DFT results

At the DFT-r2SCAN level, Sc₃NiAu₂ (P4/mmm, no. 123) shows a shear modulus of 41.2 GPa, a Young's modulus of 111 GPa, a Poisson ratio of 0.34, a density of 8.97 g/cm³, a hydrostatic bulk modulus of 116 GPa and a universal anisotropy index of 0.12. At the DFT-r2SCAN level, HfNiAl (P-62m, no. 189) shows an absorption of a small sphere in water (400 to 700 nm) of 12 μm²/μm³ and an absorption of a small sphere in water (700 to 1350 nm) of 3.7 μm²/μm³. At the DFT-r2SCAN level, Y₂IrPtSi₄ (Amm2, no. 38) shows a mean Bader charge (Y) of 1.76 e, a mean Bader charge (Ir) of -2.62 e, a mean Bader charge (Pt) of -2.36 e and a mean Bader charge (Si) of 0.37 e. At the DFT-r2SCAN level, Zr₃Rh₉Sn₃Si₂ (P-62m, no. 189) shows a unscreened plasma energy of free electrons of 3.62 eV, a least unscreened plasma energy over polarisations of 1.82 eV, a lowest plasmon of 18.76 eV, a sunlight absorbed by an opaque piece of 45 %, a daylight through a 10 nm film of 23 % and a width of hyperbolic range of 0.00 eV. At the DFT-r2SCAN level, VMoRu (P4/nmm, no. 129) shows a width of hyperbolic range of 0.00 eV and a mean interband ε2 from 800 to 2500 nm of 63. According to DFT-r2SCAN, KCuCl₂ (R-3m, no. 166) has a r2SCAN gap without the coupling of 3.45 eV. At the DFT-r2SCAN level, KNaRhF6 (P312) shows a quadrupole coupling size (Na) of 1.78 MHz, a highest NQR line (Na) of 0.888 MHz, a field gradient Vzz (Rh) of 23.6 ×10²¹ V/m², a field gradient's asymmetry (Rh) of 0.00, a field gradient Vzz (F) of 16.5 ×10²¹ V/m² and a field gradient's asymmetry (F) of 0.25. At the DFT-r2SCAN level, Be2GeSiP4 (I-4) shows a mean electron mass of 0.37 electron masses. According to DFT-r2SCAN, CrTiVSe4 (Cm) has an electrons per atom (filled shells, Cr 3d) of 4.8, a band centre from the valence band top (filled shells, Cr 3d) of -2.92 eV, an electrons per atom (filled shells, Ti 3d) of 2.7, a band centre from the valence band top (filled shells, Ti 3d) of -2.43 eV, an electrons per atom (filled shells, V 3d) of 3.8 and a band centre from the valence band top (filled shells, V 3d) of -1.67 eV. At the r²SCAN + spin-orbit coupling level, C₉H₇N₃O (C2/c, no. 15) shows a valence spin splitting of 0.00 meV, a valence spin splitting coefficient α of 0.00 eV Å, a conduction spin splitting of 0.00 meV and a conduction spin splitting coefficient α of 0.00 eV Å. At the DFT-r2SCAN level, LaIrGeO (P4/nmm, no. 129) shows a resistivity times mean free path along worst axis of 275 ×10⁻¹⁶ Ω m². At the DFT-r2SCAN level, Ba₆Ag₂O (P2₁/c, no. 14) shows an elastic constant (C11) of 30.1 GPa, an elastic constant (C12) of 11.3 GPa, an elastic constant (C13) of 12.1 GPa, an elastic constant (C22) of 27.0 GPa, an elastic constant (C23) of 14.4 GPa and an elastic constant (C33) of 24.3 GPa. According to r²SCAN+rVV10 shifted to the HSE06 gap, C₂H₁₂F₅N₆Sb (C2/m, no. 12) has an onset of direct absorption at 1 per μm of 6.43 eV, a calculated onset above band gap of 0.15 eV, an onset of direct absorption at 10 per μm of 6.65 eV, a direct absorption at 589 nm of 0.00 per μm and an efficiency of an ideal solar cell 0.5 μm thick by direct absorption of 0.0 %. According to DFT-r2SCAN, Li5Nb6O18 (P1) has a net moment of 0.0 μB per atom. At the DFT-r2SCAN level, Zr₂MnCoIr₂Al₂ (P-4m2, no. 115) shows a field gradient Vzz (Zr) of -2.93 ×10²¹ V/m², a field gradient's asymmetry (Zr) of 0.87, a quadrupole coupling size (Zr) of 12.5 MHz, a highest NQR line (Zr) of 3.37 MHz, a field gradient Vzz (Mn) of 0.72 ×10²¹ V/m² and a field gradient's asymmetry (Mn) of 0.00. At the DFT-r2SCAN level, Zr₄ZnInC₂ (P-6m2, no. 187) shows an energy of formation of -0.7 eV per atom.